DFT results

Formula & Space group & System & Theory & Remark & Result \\
\hline
sinoite (disilicon dinitride oxide) & - & O$_{\mathrm{N}}$, q = -2, S = 1/2, approximately C1 symmetry & r²SCAN on HSE06 geometries & this charge is never the stable one & net unpaired spin on all nitrogen atoms combined 0.18 electrons; net unpaired spin on all oxygen atoms combined 0.13 electrons; net unpaired spin on all silicon atoms combined 0.69 electrons \\
α-cristobalite SiO$_{2}$(101) slab with single (Q3) silanols at a coverage of 4.9 nm⁻² & - & C atom (in a molecule with no bond to the surface; bonded to 2 H, N and C; one of 4 alike) of intact adsorbed Hf(NEtMe)4, coverage 0.61 × 10¹⁴ cm⁻² & r²SCAN+rVV10 & at best metastable, as a reacted form is lower & minimum bond distance r$_{min}$(C–H) 1.09 Å; maximum C–H bond length 1.10 Å; C–N bond length 1.45 Å; d_C-C 1.53 Å; height h above the top non-H atom of the adsorbate-free slab 3.8 Å \\
reaction Nb(Cp)* → Nb* + (Cp)* on Si-terminated NbSi2(10-12) & - & - & optB88-vdW//rev-vdW-DF2 & the same calculation in rev-vdW-DF2 missed its lab check; a much lower path may exist; DFT didn't follow the whole path & activation energy (E$_{a}$) relative to the adsorbed reactant state 2.98 eV \\
reaction SiH2N(CH3)2* → SiHN(CH3)2* + H* on Si-terminated ZrSi2(021) (axes c < a < b) & - & - & RPBE//rev-vdW-DF2 & not checked against measurements & surface reaction energy ΔE, each adsorbate in its own cell -0.35 eV \\
bare α-Al2O3(0001) & - & etch step (*Br)2(*O)3AlBr → the surface without it + AlBr3(g) (AlBr3 leaving; once the site has reacted with 3 HBr), 1.37 nm² cell & r²SCAN+rVV10 & other bonds change too & E$_{HOMO}$ − E$_{vac}$ of the slab (after the step, any gaseous product desorbed) -5.81 eV; E$_{LUMO}$ − E$_{vac}$ of the slab (after the step, any gaseous product desorbed) -1.65 eV; post-reaction outward dipole of the simulation cell minus that of the pre-reaction surface (any gas-phase product excluded) 0.62 e Å \\
oxidative addition reaction PtCl2(CO)2 + H2 → PtH2Cl2(CO)2 in the gas phase & - & - & transition-state theory with Eckart tunneling on ωB97M-V//ωB97X-D3(BJ) & this method missed its lab check on rates; may be far slower at low pressure & log10 k$_{HPL}$ at 100 °C (k in cm³/molecule/s) -28.6; log10 k$_{HPL}$ at 200 °C (k in cm³/molecule/s) -25.0; log10 k$_{HPL}$ at 300 °C (k in cm³/molecule/s) -22.7; log10 k$_{HPL}$ at 400 °C (k in cm³/molecule/s) -21.0 \\
cubic yttrium sesquioxide & Ia$\bar{3}$ & Au$_{\mathrm{i}}$ & DD-RSH-CAM & this charge state isn't settled & nearest-neighbour Au–O distance, charge state -2 2.38 Å; nearest-neighbour Au–O distance, charge state -3 2.48 Å \\
one extra H2O molecule (intact or dissociated into two OH groups) in a-InGaZnO$_{4}$ (cooling rate 270 K/ps) & - & Fermi level at the conduction band minimum, against water vapour & DFT-r2SCAN & a learned potential made the glass; not checked against measurements, and a related check on crystals missed; without dispersion & standard deviation over sites beside voids of the formation energy (charge 0, as two hydroxyls) 0.25 eV; standard deviation over sites beside voids of the formation energy (charge 0, as a whole molecule) 0.23 eV \\
bare ruthenium(0001) & - & reaction Ru(cymene)(chd) → C16H21Ru* + H* (by C-H scission; Ru(cymene)(chd) = (1,3-cyclohexadiene)(p-cymene)ruthenium) at a full inhibitor layer of butanethiol (bound by BuSH → C4H9S* + ½ H2; 5.7 per nm²), surface cell area 1.57 nm², p = 10 Pa & transition-state theory on optB88-vdW//r²SCAN+rVV10 & not checked against measurements; from a constrained structure, not a true saddle; the final products' energy is unknown; with estimated vibrations & common logarithm of the net per-site reaction rate in s⁻¹ at 150 °C, competition from other reactions ignored -74.2; common logarithm of the net per-site reaction rate in s⁻¹ at 250 °C, competition from other reactions ignored -60.6; common logarithm of the net per-site reaction rate in s⁻¹ at 350 °C, competition from other reactions ignored -51.3 \\
amorphous In-Zn oxide (In:Zn = 1:3) & - & In atom (bonded to 6 O; 2.21 Å from the defect) at an O vacancy (charge +2; the missing O was bonded to 4 In; nearest metals In at 2.2 Å, In at 2.5 Å, In at 2.6 Å, In at 2.6 Å and Zn at 2.9 Å) & DFT-r2SCAN & such values missed their lab check, which had only other elements; a learned potential made the glass & quadrupole coupling constant C_Q of ¹¹⁵In 319 MHz; electric-field-gradient (EFG) asymmetry η 0.33 \\
nitrogen vacancy near the Si$_{2}$N$_{2}$O/Si(001) interface & - & site with 3 bonded Si neighbours, 0.4 Å into Si from interface 2 & TASK & one site in one model; a metastable level in HSE06; the same calculation in HSE06 missed its lab check & ε(0/-1) − E$_{VBM}$, Si 0.89 eV \\
reaction Mo(CH2CHCH2)Cp(CO)2* → Mo(CH2CHCH2)Cp(CO)* + CO* on Mo(321) & - & - & RPBE//rev-vdW-DF2 & this method puts whole depositions too far uphill & surface reaction energy ΔE, each adsorbate in its own cell -1.03 eV \\